Calculated properties

Formula & Space group & System & Theory & Remark & Result \\
\hline
the reaction SiHCl3* → SiHCl2* + Cl* on Si-terminated tetragonal WSi2(112) precovered with 6.4 Br per nm² & - & 1.24 nm² cell & rev-vdW-DF2 & the layer has a lower arrangement that the search missed; the barrier may be too high, as the path starts above the reactants' lowest state; the surface itself rearranges; the layer rearranges into a higher form than its reference, and a lower one may exist & Cl-Si distance in the transition state (breaking bond) 2.49 Å; magnitude of the transition state's imaginary frequency (rigid slab) 134 cm-1; net Bader charge on the adsorbate in the transition state -0.46 e; zero-point correction to the forward barrier -0.04 eV \\
hydroxylated monoclinic HfO2(-111), with 2.3 terminal OH and 2.3 bridging OH per nm² & - & C atom (bonded to H, O and 2 C; one of 4 alike) of intact adsorbed Ti(OiPr)4, coverage 0.57 per nm² & HSE06 ΔSCF on r²SCAN+rVV10 geometries & its lab check passed, but had no case like this & core-level C 1s binding energy (from the vacuum level of the adsorbate-free surface, calibrated to one measured line) 291.25 eV \\
a-GaZnO (Ga:Zn = 2:1) & - & Ga atom (neighbours O at 1.83, 1.84, 1.85 and 1.88 Å; nearest metal Zn at 3.09 Å; 2.07 Å from the defect) at an O vacancy (charge +2; the missing O was bonded to 3 Ga; nearest metals Ga at 2.1 Å, Ga at 2.1 Å, Ga at 2.6 Å, Ga at 2.8 Å and Zn at 2.9 Å) & HSE06 ΔSCF on r²SCAN geometries & not checked against measurements; a learned potential made the glass; without the cell's charged background, about 0.2 eV higher per unit of positive charge & core-level Ga 2p binding-energy shift (relative to its element's mean in the defect-free film) 0.60 eV \\
[Sc(C5H7O2)(OH)(H2O)3]+ in aqueous media & - & octahedral, singlet, ligand bound by 2 carbonyl O; ligand, in any protonation state: acetylacetonate & B3LYP-D4/C-PCM with 12 explicit outer waters & - & mean bond length from Sc to the ligand's carbonyl O 2.106 Å; mean bond length from Sc to hydroxide 1.990 Å; mean bond length from Sc to water 2.188 Å; number of hydrogen bonds donated to the outer waters 7; number of hydrogen bonds accepted from the outer waters 5 \\
a single Mo adatom at an A step (with a square microfacet) of Zr(0001) & - & - & transition-state theory on RPBE with PBEsol's prefactor & the same calculation in r2SCAN+rVV10 missed its lab check on barriers; the program warned about an electronic state; the slab's magnetism may be an artefact; the prefactor is assumed, and may be tenfold off & rate per path of descending the step by a hop (25 °C) 1.6e+11 s⁻¹ \\
gaseous BeI2 & - & name: beryllium diiodide & G0W0@ωB97X-D3(BJ)//ωB97X-D3(BJ) & - & binding energy of occupied level 1 (counted from the highest, with levels of like energy grouped) 10.2 eV \\
rearranged form of amorphous Si3N4 with NH2 and NH, then modified (added HCl: 3.4 per nm²) & - & recoil ejection of NH3 from the surface, kick along the outward normal to the group NH3 as a whole, which has 1 N-Si bond to the surface and whose N lies 2.00 Å below the highest atom, 1.16 nm² cell at 0 K, one trajectory after a recoil of 4.206 eV & r²SCAN molecular dynamics & may be off, as the trajectory didn't conserve energy well; a learned potential made the glass & kinetic energy of the NH3 along the normal (at 8.12 fs) 3.00 eV; kinetic energy of the NH3 along the normal (at 18.6 fs) 1.64 eV; kinetic energy of the NH3 along the normal (at 32.1 fs) 0.85 eV; kinetic energy of the NH3 along the normal (at 50.1 fs) 0.45 eV; kinetic energy of the NH3 along the normal (at 74.02 fs) 0.39 eV; kinetic energy of the NH3 along the normal (at 98.02 fs) 0.32 eV \\
Si2 Ta1 & P6_222 & vacancy-mediated migration of Fe, on the Ta sublattice, in a pair with one Ta vacancy & optB86b-vdW on r²SCAN geometries & not checked against measurements; an upper bound; a lower path may be missing; activation energies built on it missed their lab check & migration barrier (along [010]) 5.22 eV; upper bound on the migration barrier (in all three dimensions) 5.46 eV; top of the highest hop in which the guest moves (above the lowest guest-vacancy pair) 3.83 eV \\
amorphous In-Ga-Zn oxide (In:Ga:Zn = 3:1:1) & - & O atom (bonded to 3 In and 1 Zn; 3.15 Å from the defect) at an O vacancy holding one H (charge -1; as H on metal; the missing O was bonded to 3 In and 1 Zn; nearest metals In at 2.0 Å, Zn at 2.2 Å, In at 2.3 Å, In at 2.3 Å and Ga at 3.0 Å) & LAK on r²SCAN geometries & such values missed their lab check; a learned potential made the glass; it may ionize in a larger cell; metals trap two of the electrons, and in HSE06 such forms are almost never as stable as charge +1; includes a lasting rearrangement of the glass & quadrupole coupling C_Q of ¹⁷O 2.27 MHz \\
reaction NiCp(NO)* → Ni(Cp)* + NO* on Ni-terminated δ-Ni2Si(100) (axes b < a < c) precovered with 4.8 I per nm² & - & in-plane cell area 1.05 nm² & harmonic transition-state theory on RPBE//rev-vdW-DF2 & no saddle was found on the path; may be too fast, as any rise to the separated fragments isn't counted & log10 of the reaction probability per collision from the gas (300 °C, if the layer doesn't block it) -12.3 \\
gaseous Cu(acac)(C2Me2) & - & name: (acetylacetonato)(2-butyne)copper & G0W0@ωB97X-D3(BJ)//ωB97X-D3(BJ) & not checked against measurements & binding energy of occupied level 19 (counted from the highest, with levels of like energy grouped) 15.3 eV; binding energy of occupied level 20 (counted from the highest, with levels of like energy grouped) 15.7 eV; binding energy of occupied level 21 (counted from the highest, with levels of like energy grouped) 15.9 eV; binding energy of occupied level 22 (counted from the highest, with levels of like energy grouped) 16.5 eV; binding energy of occupied level 23 (counted from the highest, with levels of like energy grouped) 17.1 eV; binding energy of occupied level 24 (counted from the highest, with levels of like energy grouped) 18.8 eV \\
Mg1 Se2 Zn1 & P-4m2 & substitutional Si on the Zn site, ordered alloy, chemical potentials referenced to the elemental phases & r²SCAN+rVV10 with HSE06 band edges & not checked against measurements & formation energy with Fermi level in mid gap 2.10 eV; most stable charge with Fermi level in mid gap 2 e \\